{"formula": "amorphous TiO2 with 4.1 OH/nm²", "case": "reaction O-H* + MoO2Br2 → O-MoO2Br* + HBr, cell footprint 1.46 nm², gas pressure set to 10 Pa", "xc": "transition-state theory on r²SCAN+rVV10", "remark": "this method missed its lab check on sticking probabilities; a higher saddle may lie on the way; a lower path may exist; one patch of a glass that a learned potential made", "Arrhenius activation energy of the reaction from the adsorbed state at 250 °C [eV]": 0.45, "log10 of the forward prefactor in s⁻¹ at 250 °C, with the adsorbed state as the initial state": 13.3, "common logarithm of the forward reaction rate coefficient (per second, from the adsorbed state) at 250 °C": 8.9, "log10 of the rate constant of the reverse reaction in s⁻¹ at 250 °C": 11.1, "log10 of the reactive sticking coefficient at 250 °C": 0.0}
{"formula": "clean (110) surface of tungsten", "case": "reaction [C7H5O]* + Mo(CO)6 → [C7H5O]Mo(CO)5* + CO at a full inhibitor layer of benzaldehyde (bound by benzaldehyde → C7H5O* + ½ H2; 2.0 per nm²), 1.48 nm² periodic slab model", "xc": "r²SCAN+rVV10", "qB(reacting O, TS) from Bader charge analysis [e]": -1.16, "qB(reacting Mo, TS) from Bader charge analysis [e]": 1.43, "qB(reacting C, TS) from Bader charge analysis [e]": 1.16}
{"formula": "copper dialuminide", "sg": "I4/mcm, tetragonal", "case": "native aluminum interstitial", "xc": "r²SCAN + transition-state theory with r²SCAN vibrations", "remark": "this method missed its lab check on diffusion in compounds; its lowest form is Al on Cu's site plus Cu interstitial", "log10 of the defect diffusion coefficient along the c axis in cm²/s at 300 °C": -11.4}
{"formula": "bcc-Mo Σ11[1-10](332) STGB with F impurities", "case": "interstitial occupancy, solute areal density of 1.07×10¹⁴ cm⁻²", "xc": "LAK + Landauer transport", "remark": "the same calculation in r2SCAN missed its lab check on pure metals' clean boundaries; may not be converged", "change in specific resistance relative to the clean grain boundary [fΩ m²]": 0.024, "resistance-area product [fΩ m²]": 0.981, "mean electron reflectivity [%]": 53.2, "ballistic Landauer conductance per unit area [×10¹⁵ S/m²]": 0.5420}
{"formula": "reaction W((CH3)3CN)2(N(CH3)2)2* → W((CH3)3CN)(N(CH3)2)2* + (CH3)3CN* on Si-terminated tetragonal WSi2(112)", "xc": "harmonic transition-state theory on optB88-vdW//rev-vdW-DF2", "remark": "the same calculation in rev-vdW-DF2 missed its lab check on barriers", "log10 of the forward rate constant in s⁻¹ at 200 °C": -7.2, "log10 of the forward rate constant in s⁻¹ at 300 °C": -3.9, "log10 of the forward rate constant in s⁻¹ at 400 °C": -1.5, "base-10 logarithm of the per-site reverse rate constant in s⁻¹ at 300 °C and unit coverages": -16.1, "reactive sticking coefficient at 300 °C (log10)": -2.7}
{"formula": "amorphous InGaZnO_x (In/Ga/Zn molar ratio 1/3/2)", "case": "O atom (bonded to 2 Ga and 1 Zn; 3.04 Å from the defect) at interstitial H (charge -1; as a hydroxyl; nearest metals Ga at 2.4 Å, Zn at 2.6 Å, In at 2.9 Å, Zn at 3.0 Å and Zn at 3.0 Å)", "xc": "LAK on r²SCAN geometries", "remark": "such values missed their lab check; a learned potential made the glass; metals trap two of the electrons, and in HSE06 such forms are almost never as stable as charge +1; includes a lasting rearrangement of the glass", "¹⁷O quadrupolar coupling constant C_Q [MHz]": 3.91}
{"formula": "silicon", "case": "substitutional rhenium, charge +1, spin 1, about Td symmetry, nucleus: Si with 4 Si at 2.35 to 2.37 Å, 3.88 Å from the atom with the most spin, mean of 12 alike", "xc": "HSE06", "remark": "a mean over unlike nuclei or directions; the isotropic part lacks core polarization", "smallest-magnitude principal value of the ²⁹Si hyperfine tensor [MHz]": -11.2, "²⁹Si principal hyperfine coupling constant (intermediate in magnitude) [MHz]": -11.3, "silicon-29 hyperfine interaction along the principal axis of strongest coupling [MHz]": -16.1}
{"formula": "ZnInGaO4", "sg": "R3m", "case": "P on Zn's site, ordered model, charge +3, no free-carrier scattering, 1e20 defects/cm³, averaged over directions", "xc": "r²SCAN + T-matrix and Boltzmann transport", "remark": "this method missed its lab check on dopants that give free carriers; the real, disordered material conducts heat much less well", "phonon thermal conductivity at 300 K with the defect's mass mismatch but unchanged force constants [W m-1 K-1]": 23.8}
{"formula": "clean (111) surface of copper", "case": "full inhibitor layer of butylphosphonic acid (bound by BuPO3H2 → PC4H10O3* + ½ H2), surface cell area 1.48 nm², 5.4 molecules nm⁻²", "xc": "r²SCAN+rVV10", "mean surface-adsorbate O-Cu bond length [Å]": 2.08, "average Bader charge on each molecule's largest adsorbed fragment [e]": -0.68, "change in cell dipole moment relative to the uninhibited surface, positive with the positive end outward [e Å]": 1.02}
{"formula": "gas-phase electron-impact dissociative ionization e + ScCl2Br → ScClBr⁺ + Cl + 2e", "xc": "CCSD(T)//ωB97X-D3(BJ)", "remark": "not checked against measurements", "thermodynamic energy threshold E_thr at 0 K [eV]": 12.33}
{"formula": "Al2SiO5 (amorphous)", "case": "reaction Si-O + HF → Si-F + H-O of one molecule with one Si-O bond, one representative site, d(Si–O) = 1.63 Å, ∠Si–O–Si = 170°, attacked Si bound to 4 O, leaving O to 2 Si", "xc": "PBE0-D3(BJ) on r²SCAN+rVV10 geometries", "remark": "the same calculation in r2SCAN+rVV10 missed its lab check on reaction energies; a learned potential made the glass; other bonds change too; the search is unsure in glasses with a metal", "E(product) − E(empty glass) − E(free molecule) [eV]": 0.02}
{"formula": "Si-doped polar orthorhombic (Pca2_1) HfO2 with Si on 6.25% of the cation sites and uncompensated vacancies on 3.12% of the O sites", "case": "σ = 0, Hf30Si2O62 SQS (one configuration), monodomain, direction 1 = longest axis, direction 3 = +P defined from the fluorite structure", "xc": "r²SCAN+rVV10", "remark": "not checked against measurements", "elastic tensor component C11 [GPa]": 366, "elastic tensor component C22 [GPa]": 395, "elastic tensor component C33 [GPa]": 378, "elastic tensor component C23 [GPa]": 138, "elastic tensor component C13 [GPa]": 111, "elastic tensor component C12 [GPa]": 149}
{"formula": "amorphous InGaZnO_x (In/Ga/Zn molar ratio 1/1/4)", "case": "Ga atom (bonded to 4 O; 2.44 Å from the defect) at interstitial H (charge -1; as a hydroxyl; nearest metals Ga at 2.4 Å, Zn at 2.5 Å, Zn at 2.6 Å, Ga at 2.8 Å and Ga at 3.0 Å)", "xc": "r2SCAN", "remark": "such values missed their lab check; a learned potential made the glass; it may ionize in a larger cell; metals trap two of the electrons, and in HSE06 such forms are almost never as stable as charge +1; the sign means little, as η is near 1", "C_Q(⁷¹Ga) [MHz]": 24.6, "asymmetry parameter of the nuclear quadrupole interaction": 0.91}
{"formula": "amorphous SiO2 with 4.1 OH/nm²", "case": "reaction OH* + OctSH → C8H17S* + H2O (OctSH = 1-octanethiol), 2.90 nm² periodic slab model", "xc": "HSE06-D3(BJ)//r²SCAN+rVV10", "remark": "not checked against measurements; one patch of a glass that a learned potential made; the slab has a lower form", "energy of the adsorbed products relative to the separated reactants [eV]": -0.83, "reaction energy from the separated reactants to the separated products [eV]": -0.28, "energy required to desorb the gaseous product [eV]": 0.55}
{"formula": "extra Al atom adsorbed on the terminating Al layer of Os2Al3-type Ru2Al3(101)", "case": "non-reconstructed surface, lowest-γ termination", "xc": "RPBE", "remark": "the same calculation in r2SCAN missed its lab check on pure metals' adatoms; a lower path may exist; this ideal face wouldn't be stable in equilibrium; uses lower magnetic states in which it wasn't relaxed", "diffusion barrier Em perpendicular to [010] [eV]": 2.29}
{"formula": "NiAs-type nickel bismuthide", "case": "r2SCAN-relaxed structure", "xc": "r²SCAN with spin–orbit coupling + Boltzmann transport with a constant mean free path", "remark": "the same calculation in r2SCAN missed its lab check", "ordinary Hall coefficient for B ∥ a and ωcτ ≪ 1 at 295 K (RH < 0 for electrons) [×10⁻¹⁰ m³/C]": -0.378, "normal Hall coefficient at 295 K in a weak magnetic field parallel to c (negative for n-type conduction) [×10⁻¹⁰ m³/C]": -1.82, "orientationally averaged weak-field ordinary Hall coefficient at 295 K [×10⁻¹⁰ m³/C]": -0.859}
{"formula": "a vacancy of Se beside a vacancy of Se in free-standing monolayer PdSe2 (pentagonal)", "xc": "HSE06", "remark": "a hybrid suits the metal reservoir poorly; not checked against measurements", "ΔEf (q = 0, solid Se reference) [eV]": 4.78, "zero-charge formation energy in Se-rich growth conditions [eV]": 4.78, "zero-charge formation energy in Pd-rich growth conditions [eV]": 3.48}
{"formula": "the gas-phase dissociative ionization e⁻ + SiCl3(OiPr) → SiCl2(OiPr)⁺ + Cl + 2 e⁻", "xc": "ωB97M-V//ωB97X-D3(BJ)", "remark": "not checked against measurements", "thermodynamic energy threshold E_thr at 0 K [eV]": 11.84}
{"formula": "clean Pt(111) compared with amorphous SiO2 with an OH density of 4.1 nm⁻²", "case": "initial uptake of dimethylbis(methylcyclopentadienyl)hafnium with no inhibitor, precursor pressure of 10 Pa", "xc": "transition-state theory on optB88-vdW//r²SCAN+rVV10 (no better than guessing on published processes)", "remark": "r2SCAN+rVV10 missed its lab check on sticking probabilities; first steps on ideal surfaces, not a film's selectivity; one patch of a glass that a learned potential made; the slab has a lower form; this approach missed its lab check on selectivity; uptake on Pt(111) may be too high", "base-10 logarithm of the uptake rate on Pt(111) relative to SiO2 at 150 °C": 0.0, "base-10 logarithm of the uptake rate on Pt(111) relative to SiO2 at 250 °C": 0.1, "base-10 logarithm of the uptake rate on Pt(111) relative to SiO2 at 350 °C": 0.4}
{"formula": "the gas-phase dissociation BOCl2⁺ (rearranged) → BOCl + Cl⁺", "xc": "ωB97M-V//ωB97X-D3(BJ)", "remark": "not checked against measurements", "0 K dissociation energy [eV]": 3.59}
{"formula": "unsupported 6-cation-layer ZrO2 (100) slab cleaved from the antipolar Pbca phase", "case": "top and bottom surfaces each with 3 H2O added per 27 Å², Miller indices of the 10.1 × 5.3 × 5.1 Å cell", "xc": "PBEsol on r²SCAN+rVV10 geometries", "remark": "not checked against measurements", "excess energy over the bulk monoclinic (P21/c) polymorph and free H2O molecules at 0 K [meV per cation]": -109.9, "E(parent bulk) − E(monoclinic P21/c bulk) [meV per cation]": 41.0}
{"formula": "MgAlSi", "sg": "Pnma, orthorhombic", "xc": "RPBE", "unit-cell edge length a [Å]": 6.6454, "b [Å]": 4.0716, "lattice parameter c [Å]": 8.1125}
{"formula": "amorphous InGaZnO_x (In/Ga/Zn molar ratio 4/2/3)", "case": "O atom (bonded to 4 In at 2.16 to 2.26 Å), defect-free quenched configuration #2", "xc": "r2SCAN", "remark": "such values missed their lab check; a learned potential made the glass", "¹⁷O quadrupolar coupling constant C_Q [MHz]": 2.44, "asymmetry parameter of the nuclear quadrupole interaction": 0.58}
{"formula": "dissociative ionization of gaseous SiH3I into SiH2I + H⁺ + 2 e⁻ by electron impact", "xc": "ωB97M-V//ωB97X-D3(BJ)", "remark": "not checked against measurements", "thermodynamic energy threshold E_thr at 0 K [eV]": 17.28}